DFT results

Crystal; Symmetry; Case; Method; Remark; Specific surface energy [J/m2]
Cs2PbGe; #112; (001) facet; r²SCAN; -; 0.2
fluorite-type CuAl2; -; (311) facet; r²SCAN; -; 1.6
TlBi3Te2I6; #5; (101) facet; r²SCAN+rVV10; -; 0.2
SrSiO3; #221; (210) facet; r²SCAN; -; 0.6
Cu2B2SeS3; #5; (11-1) facet; r²SCAN; -; 0.3
Au6SnGe3Si6P12; R3m; (21-31) surface; r²SCAN; perhaps lowered by a distortion; 0.9
half-Heusler LuPtSb; #216; (110) facet; r²SCAN; -; 1.3
NaMgMn2GeAs; P4mm; (001) surface; r²SCAN; -; 0.4